Simulation summary

AlB2As3 (space group I-4m2) by DFT-PBEsol => Voigt–Reuss–Hill shear modulus 75.59 GPa, E_VRH 184.2 GPa, elastic stiffness coefficient c11 223.2 GPa, elastic stiffness coefficient c12 29.03 GPa, elastic stiffness coefficient c13 66.35 GPa
D022 TiAl3, [001] axis strained uniaxially by +0.8% by DFT-r2SCAN => mean atomic volume 15.7 Å³ per atom